Computed values

Within r2SCAN, HfO2 (No. 14) (baddeleyite-type, a < b < c setting, β = 100°, fully relaxed uniaxial tension in the [101] direction) (remark: this method missed its lab check) is found to have an ideal tensile strength (first maximum of the true stress) of 9.50 GPa and a theoretical strength as a fraction of the modulus of elasticity E of 0.035.

Within ωB97M-V//ωB97X-D3(BJ), the electron-induced dipolar dissociation of gaseous SiFBr2I into Br⁻ and SiFBrI⁺ (remark: not checked against measurements) is found to have a thermochemical threshold at 0 K of 8.28 eV.

Within r2SCAN, substitutional F at the O site in a-InGaZnO with In:Ga:Zn = 4:2:3 (O site with Ga, Zn and In neighbors at 1.83, 2.03 and 2.18 Å in the pristine host, Fermi level at the CBM, relative to ½F2 and ½O2) (remark: a learned potential made the glass; not checked against measurements; one site in one model; in a larger cell the conduction band may take its electrons) is found to have a formation energy in charge state -1 of 1.15 eV.

Within r2SCAN, interstitial O in amorphous In-Ga-Zn oxide (In:Ga:Zn = 5:1:3) (at a site where it rests at charge 0 as a peroxide ion, with O bonded to Zn at 2.03 Å, In at 2.18 Å, In at 2.65 Å, and O bonded to In at 2.10 Å, In at 2.16 Å) (remark: a learned potential made the glass; not checked against measurements, and a related check on crystals missed; a single hole may be bound too weakly; one site in one model) is found to have a charge-state transition level (-/0) under the CBM of 0.55 eV, a charge-state transition level (2-/-) under the CBM of 0.47 eV, a charge-state transition level (-/0) referenced to the VBM of 0.64 eV and a charge-state transition level (2-/-) referenced to the VBM of 0.72 eV.

OH adsorbed on hydroxylated β-Ga2O3(010), with 5.8 terminal OH and 5.8 bridging OH per nm² (coverage 0.73 per nm², intact) was studied in RPBE-D3//r²SCAN+rVV10 (remark: not checked against measurements), where its E_ads (negative for stable adsorption) equals -0.98 eV.

Within r²SCAN-D4//ωB97X-D3(BJ), gaseous Rh(allyl)(CO) (name: (allyl)(carbonyl)rhodium) (remark: not checked against measurements) is found to have a vertical ionization potential of 7.64 eV, an AIE of 7.53 eV, a VEA of 0.76 eV, an EA_adiab of 1.03 eV and a vertical detachment energy of the anion of 1.20 eV.

an isolated pair of neutral Kr and Sr atoms (lowest electronic state found, relative to the separate atoms) was studied in scalar-relativistic LDA (remark: not checked against measurements), where its pair potential V(r) at r = 0.7 Å equals 681.6 eV, its pair potential V(r) at r = 0.8 Å equals 428.6 eV, its pair potential V(r) at r = 0.9 Å equals 283.7 eV, its pair potential V(r) at r = 1 Å equals 193.0 eV, its pair potential V(r) at r = 1.1 Å equals 133.3 eV and its pair potential V(r) at r = 1.2 Å equals 93.62 eV.

Within ωB97M-V//PBE0-D3(BJ), the gas-phase reaction Ti(NiPr2)4 → Ti(NHiPr)(NiPr2)3 + propene (remark: not checked against measurements) is found to have an enthalpy change of the reaction at 298 K of 12.3 kJ/mol, a free energy change ΔG for the reaction at 298 K, 1 bar of -55 kJ/mol, a free energy change ΔG for the reaction at 500 K, 1 bar of -100 kJ/mol and a free energy change ΔG for the reaction at 700 K, 1 bar of -144 kJ/mol.

SiCl2F adsorbed on the (131) surface of C54-phase TiSi2 with mixed Si/Ti termination (lattice parameters a < b < c) was studied in optB88-vdW//rev-vdW-DF2 (remark: the same calculation in rev-vdW-DF2 missed its lab check; some starts fell apart, so it may be short-lived), where its ΔEf [HF(g)/SiH4(g)/HCl(g)/H2(g) reference] equals -4.92 eV.

Within ωB97X-D3(BJ), gaseous ReOBr⁻ (doublet, anion of: bromooxorhenium) is found to have an internuclear separation R(Re–O) of 1.691 angstrom, an internuclear separation R(Re–Br) of 2.484 angstrom and a Br–Re–O angle of 171 °.

Within PBEsol, an epitaxial Nb film lattice-matched in plane to the bare ZrN(100) substrate (remark: the same calculation in r2SCAN+rVV10 missed its lab check on wetting; the program warned about an electronic state) is found to have a cohesive energy per atom of the first monolayer on the substrate, including film–substrate bonding, vs. free atoms (positive = bound) of 6.53 eV.

Within transition-state theory on HSE06-D3(BJ)//r²SCAN+rVV10, the reaction WF6 → WF5* + F* at a full inhibitor layer of (dimethylamino)trimethylsilane (bound by SiMe3(NMe2) + H* → SiC3H9* + C2H7N; 2.8 per nm²), less one molecule per cell, on OH-terminated amorphous SiO2 (4.1 OH nm⁻²) (A = 1.45 nm², P = 10 Pa) (remark: not checked against measurements; an unconfirmed saddle; one patch of a glass that a learned potential made; the slab has a lower form; with estimated vibrations) is found to have a lg(k/s⁻¹) for the reaction starting from the adsorbed state, 400 °C of 5.4.

the gas-phase dissociative electron attachment e⁻ + CF3CH=CHF → CF3CCHF + H⁻ (parent molecule: (E)-1,3,3,3-tetrafluoropropene) was studied in CCSD(T)//ωB97X-D3(BJ) (remark: not checked against measurements), where its thermochemical threshold at 0 K equals 4.28 eV.

NbIr (No. 51) was studied in r2SCAN (remark: not checked against measurements; the phonons aren't converged; the lattice has imaginary phonons at 295 K in one or more functionals), where its ρλ along the a axis at constant λ equals 10.8 ×10⁻¹⁶ Ω m², its b-axis ρ₀λ figure of merit in the constant-mean-free-path approximation equals 6.63 ×10⁻¹⁶ Ω m², its ρλ along the c axis at constant λ equals 8.53 ×10⁻¹⁶ Ω m² and its ρλ averaged over directions at constant λ equals 8.33 ×10⁻¹⁶ Ω m².

Within ωB97M-V//ωB97X-D3(BJ), the protolytic cleavage of a ligand from Al(CH3)3 by (CH3)3CNH2 yielding Al((CH3)3CNH)(CH3)2 and CH4 in the gas phase is found to have a transmission coefficient κ (Eckart tunneling, highest TS, 100 °C) of 3.5, a transmission coefficient κ (Eckart tunneling, highest TS, 200 °C) of 2.2, a transmission coefficient κ (Eckart tunneling, highest TS, 300 °C) of 1.8 and a transmission coefficient κ (Eckart tunneling, highest TS, 400 °C) of 1.5.

the gas-phase reaction GaMe2(NHMe) → GaMe2 + NHMe was studied in ωB97M-V//PBE0-D3(BJ) (remark: not checked against measurements), where its DH_298 (bond dissociation enthalpy) equals 357.8 kJ/mol, its free energy change ΔG for the reaction at 298 K, 1 bar equals 306 kJ/mol, its free energy change ΔG for the reaction at 500 K, 1 bar equals 270 kJ/mol and its free energy change ΔG for the reaction at 700 K, 1 bar equals 235 kJ/mol.

Re on W's site beside O on Se's site in free-standing monolayer 2H-WSe2 was studied in r²SCAN+rVV10 (remark: not checked against measurements), where its binding energy for neutral pair from neutral constituents (isolated defects minus complex) equals -0.14 eV.

Within r²SCAN+rVV10, a C atom (in CH3; bonded to 3 H, and to 3 Rh of the surface) of reacted ZnMe2 (split into CH3Zn (on Rh) and CH3 (on Rh)) on pristine rhodium (111) substrate (θ = 1.01 nm⁻²) (remark: other products may be lower) is found to have a length of the C–H bond of 1.12 angstrom, a shortest adsorbate–surface C–Rh distance of 2.23 angstrom, a maximum C–Rh bond distance to the substrate of 2.25 angstrom and a vertical offset Δz from the highest non-H atom of the pre-adsorption surface of 1.7 angstrom.

the gas-phase reaction Sn(OEt)4 → Sn(OH)(OEt)3 + C2H4 was studied in ωB97M-V//PBE0-D3(BJ) (remark: not checked against measurements), where its enthalpy change of the reaction at 298 K equals 57.6 kJ/mol, its free energy change ΔG for the reaction at 298 K, 1 bar equals 5 kJ/mol, its free energy change ΔG for the reaction at 500 K, 1 bar equals -33 kJ/mol and its free energy change ΔG for the reaction at 700 K, 1 bar equals -71 kJ/mol.

Within rev-vdW-DF2//r²SCAN+rVV10, the reaction thiophene → C4H4S* (with its ring open) on clean (110) surface of tungsten (lateral cell area: 1.13 nm²) (remark: not checked against measurements) is found to have a ΔE, separated reactants → adsorbed products of -4.19 eV.

Within rev-vdW-DF2, SiBr2N(CH3)2 on Si-terminated tetragonal WSi2(112) is found to have a smallest bond length between N of the adsorbate and Si of the surface of 1.94 angstrom, a smallest bond length between Si of the adsorbate and W of the surface of 2.50 angstrom, a shortest bond from adsorbate Si to surface Si of 2.64 angstrom, an internal C-N bond length of the adsorbate of 1.49 angstrom, an internal N-Si bond length of the adsorbate of 1.93 angstrom and a longest Si-Br bond length in the adsorbate of 2.33 angstrom.

Within r²SCAN+rVV10, the Ta_Nb defect at the (11-20) 180° domain wall in R3c LiNbO3 (Y-wall geometry, charge state 0, defect at (0, 0, 0) in the paraelectric parent's rhombohedral setting, one defect per 82 Å² of wall area) (remark: not checked against measurements) is found to have a defect binding energy at the domain wall, where positive values favour binding of 0.042 eV and an abs(ΔE) between the two domains of 0.001 eV.

Within ωB97M-V/C-PCM//B3LYP-D4, aqueous Zr–N bond cleavage by H2O2 (O–O bond intact) in the Zr(OH)3-NHZr(OH)3 cluster model of an oxidized zirconium nitride surface (extra explicit waters: 3, etchant: 1 M, path: new group binds to the metal first) (remark: this method missed its lab check; no saddle was found, so a constrained structure stands in for it; includes the metal's uptake of water; the metal may hold too few waters; forms with a further bridge, which can be much lower, were left out) is found to have a ΔG of TS1 for Zr-O bond formation at 25 °C with respect to the separate reactants of -141.9 kJ/mol and a ΔG_TS4 relative to the sum of the isolated reactants (Zr-N scission, T = 25 °C) of -143.6 kJ/mol.

the CH2CC(O)CHCCC + O → CHCC(O)CHCCC + OH reaction with all species adsorbed on Ir(211) was studied in RPBE//rev-vdW-DF2 (remark: a much lower path may exist), where its activation energy relative to the separately adsorbed reactants equals 2.70 eV.

Within r²SCAN ΔSCF on r²SCAN+rVV10 geometries, an O atom (bonded to C, and to Al of the surface) of intact adsorbed EtCOOH on amorphous Al2O3 with a surface OH density of 7.2 nm⁻² (θ = 0.90 nm⁻²) (remark: one small patch, and a learned potential made the glass; the surface is metastable, as it has a lower form) is found to have a BE(O 1s) relative to E_vac of the surface prior to adsorption (single-line experimental calibration) of 538.13 eV, an O 1s relative binding energy (substrate line set to zero) of 2.09 eV, an initial-state contribution to the substrate-referenced oxygen 1s binding-energy shift of 1.47 eV and a final-state (screening) contribution to the O 1s binding energy shift from the substrate line of 0.62 eV.

Within LAK + Boltzmann transport with a constant mean free path, BaPd2As2 (No. 139) (r2SCAN-relaxed structure) (remark: the same calculation in r2SCAN missed its lab check; a component's sign depends on the scattering that is assumed; so anisotropic that a polycrystal's value can lie far from the mean) is found to have an ordinary RH at 295 K (H ∥ a, low-field limit, negative if electron-like) of 0.123 ×10⁻¹⁰ m³/C, an ordinary Hall coefficient R0 in the low-field limit (T = 295 K, H ∥ c, negative for electrons) of 1.30 ×10⁻¹⁰ m³/C and a directional mean of the ordinary Hall coefficient for ωcτ ≪ 1 at 295 K (RH < 0 for electrons) of 0.514 ×10⁻¹⁰ m³/C.

Within r2SCAN, an O vacancy with added 2 F near the interface of amorphous SiO2 on amorphous InGaZnO4 (model 2) (0.5 Å into the amorphous InGaZnO4 from interface 2) (remark: one site in one model; the defect moves or rebonds away from this site; a lower structure may be missing; not checked against measurements) is found to have a binding energy (positive if bound) relative to 2 separate atoms of interstitial F 5.4 Å into the amorphous SiO2, Fermi level at the VBM of amorphous InGaZnO4 of 2.80 eV, a binding energy relative to 2 separated F interstitials 5.4 Å deep in amorphous SiO2 (positive for binding), with the Fermi level at the a-InGaZnO4 midgap of 4.31 eV and a binding energy (positive if bound) relative to 2 separate atoms of interstitial F 5.4 Å into the amorphous SiO2, Fermi level at the CBM of amorphous InGaZnO4 of 5.19 eV.

Within HSE06 on r²SCAN+rVV10 geometries, polar orthorhombic (Pca21) HfO2 with Sr on 3.12% of the cation sites and compensating vacancies on 1.56% of the O sites ((001)-oriented film at -3% biaxial strain, single Hf31SrO63 special quasirandom structure, lowest unconstrained polarization-switching path found for 32 formula units) (remark: not checked against measurements; the path passes a structure below both polar states) is found to have an activation barrier for ferroelectric switching of 31.5 meV per formula unit.

Ni_i in CDO (SiCOH), CH3/Si = 2/3 (defect charge -1, EF at mid-gap, mean over cells (lowest-energy site in each)) was studied in HSE06 on r²SCAN geometries (remark: not checked against measurements; the glass is a bond-switching model), where its solution energy (atomic Ni reference) equals 1.08 eV.

Within r²SCAN with HSE06 band edges, the Se_{O} defect in t-ZrO2 (under the most favourable growth conditions for the dopant, Δμ_Se = -1.51 eV and Δμ_O = -4.72 eV relative to the elemental phases) (remark: not checked against measurements) is found to have a formation energy at the VBM for charge state -2 of 14.23 eV, a formation energy at the VBM for charge state -4 of 24.60 eV and a defect formation energy with EF halfway between the VBM and CBM of 3.92 eV.

thermal ALD of Ru on Ru(0001) from Ru(chd)(CO)3, then HCOOH (doses: 10 Pa for 2 s then 100 Pa for 10 s, with 5 s purges, chd: 1,3-cyclohexadiene) was studied in a mean-field microkinetic model on r²SCAN+rVV10//rev-vdW-DF2 (worse than guessing on published processes) (remark: this model missed its lab check; the model has no sink for the precursor's carbon, so any that stays limits growth; unlimited, CVD-like growth from an endless supply of gas, with solid C favoured), where its net Ru GPC at 100 °C equals 0.31 atoms/nm², its net Ru GPC at 200 °C equals 190 atoms/nm², its net Ru GPC at 300 °C equals 23000 atoms/nm² and its net Ru GPC at 400 °C equals 120000 atoms/nm².

Within LDA on r²SCAN geometries, the twin lamella three spacings thick on (111) in Pb (Fm-3m) (both faces together) (remark: not checked against measurements) is found to have a planar fault energy of 41.2 mJ/m².